Calculated properties

α-cristobalite SiO2(101) with 4.9 single silanols per nm², reaction O-BCl2* + NH3 → O-BCl(NH2)* + HCl (co-reactant's ligand exchange; following O-H* + BCl3 → O-BCl2* + HCl; the grafted B is bonded to one O of the surface), 1.63 nm² cell / ωB97M-V//r²SCAN+rVV10 with a CCSD(T) cluster correction (remark: r2SCAN+rVV10 missed its lab check on barriers; other bonds change too) / overall barrier (largest rise from any state to a later one, desorption included) 1.13 eV